Computed values

MACE-MPA-0 (machine-learned potential) gives tetragonal Ni2Si3 (P-4c2, tetragonal) a formation enthalpy of -0.20 eV atom⁻¹.
LDA predicts that tetragonal TaPd5Si (P4/mmm, tetragonal) (remark: doubtful: it includes the strain energy of another functional's geometry) has a formation enthalpy of -0.55 eV atom⁻¹.
MACE-MPA-0 (machine-learned potential) gives orthorhombic Nb5Ir (Cmmm, orthorhombic) a formation enthalpy of -0.24 eV atom⁻¹.
PET-MAD-S 1.6+D3(BJ) (machine-learned potential) gives orthorhombic C2H6Cl5SeTa (Cmc21, orthorhombic) a formation enthalpy of -0.75 eV atom⁻¹.
PBEsol gives tetragonal RbLiZnTe2 (I-4m2, tetragonal) a formation enthalpy of -0.84 eV atom⁻¹.
RPA@r²SCAN gives orthorhombic AuAg3 (Pmm2, orthorhombic) (remark: doubtful: it includes the strain energy of another functional's geometry) a formation enthalpy of -0.04 eV atom⁻¹.
r2SCAN predicts that HfFe6Ir (P4/mmm) has a formation enthalpy of -0.08 eV atom⁻¹.
r²SCAN+SOC gives Mg3PbH2 (Cmcm) a formation enthalpy of -0.17 eV atom⁻¹.
r²SCAN+D3(BJ) gives Pd3TiTeSe7 (Cm) a formation enthalpy of -0.51 eV atom⁻¹.
MS-PBEl gives monoclinic BaBiF6 (C2/m, monoclinic) (remark: doubtful: it includes the strain energy of another functional's geometry) a formation enthalpy of -2.59 eV atom⁻¹.
PET-OMat-S (machine-learned potential) gives Zr3TiSe8 (Immm) a formation enthalpy of -1.13 eV atom⁻¹.
HSE06 gives Pb2CaNP (P4/mmm) (remark: doubtful: it includes the strain energy of another functional's geometry) a formation enthalpy of 0.11 eV atom⁻¹.
LDA predicts that rhombohedral BaIn2SnO6 (R-3, rhombohedral) (remark: doubtful: it includes the strain energy of another functional's geometry) has a formation enthalpy of -2.28 eV atom⁻¹.
r2SCAN gives cubic MoFeCoGe (F-43m, cubic) a formation enthalpy of 0.09 eV atom⁻¹.
r2SCAN gives tetragonal Hf6IrCo (I4/mmm, tetragonal) a formation enthalpy of -0.32 eV atom⁻¹.
MACE-MPA-0 (machine-learned potential) gives hexagonal Cr4GeC2As (P-6m2, hexagonal) a formation enthalpy of -0.10 eV atom⁻¹.
r2SCAN gives monoclinic ordered Pb3Cd2Se2Te0.5S2.5 (Pm, monoclinic) a formation enthalpy of -0.63 eV atom⁻¹.
r2SCAN gives PbMn4Se2Te3 (I-4m2) a formation enthalpy of -0.60 eV atom⁻¹.
Measurements on TaC (Fm-3m) find a formation enthalpy of -144.63 kJ/mol (298 K). PBEsol predicts that cubic TaC has a formation enthalpy of -0.67 eV atom⁻¹.
LDA predicts that rhombohedral Ca2TiBiO6 (R3, rhombohedral) (remark: doubtful: it includes the strain energy of another functional's geometry) has a formation enthalpy of -2.76 eV atom⁻¹.
LDA predicts that tetragonal IrPtPdSi3 (P4mm, tetragonal) has a formation enthalpy of -0.31 eV atom⁻¹.
AM05 gives orthorhombic Rh5Ag3 (Pmm2, orthorhombic) (remark: doubtful: it includes the strain energy of another functional's geometry) a formation enthalpy of 0.31 eV atom⁻¹.
r²SCAN+rVV10 predicts that tetragonal FeAu5Ag2 (I4/mmm, tetragonal) has a formation enthalpy of 0.01 eV atom⁻¹.
AM05 gives trigonal Y2Ni4In3 (P-3m1, trigonal) (remark: doubtful: it includes the strain energy of another functional's geometry) a formation enthalpy of -0.30 eV atom⁻¹.
MACE-MPA-0 (machine-learned potential) gives trigonal SrTlO6Br (P312, trigonal) a formation enthalpy of -0.80 eV atom⁻¹.
r2SCAN gives tetragonal La4Ni8AgAuSb6 (I-42m, tetragonal) a formation enthalpy of -0.70 eV atom⁻¹.
MS-B86bl predicts that hexagonal Y3NiZn2Al3 (P-62m, hexagonal) has a formation enthalpy of -0.55 eV atom⁻¹.
SG4 gives hexagonal In2SnN (P63/mmc, hexagonal) a formation enthalpy of 0.20 eV atom⁻¹.
PET-MAD-S 1.6 (machine-learned potential) gives tetragonal Cu2HgSnS4 (I-42m, tetragonal) a formation enthalpy of -0.41 eV atom⁻¹.
HSE06 predicts that cubic NiMo (Pm-3m, cubic) (remark: doubtful: it includes the strain energy of another functional's geometry) has a formation enthalpy of 0.44 eV atom⁻¹.
r²SCAN+rVV10 gives rhombohedral Co4Al3Si (R3, rhombohedral) a formation enthalpy of -0.40 eV atom⁻¹.
PBEsol predicts that tetragonal Y4LuSb5 (I4/m, tetragonal) has a formation enthalpy of -1.16 eV atom⁻¹.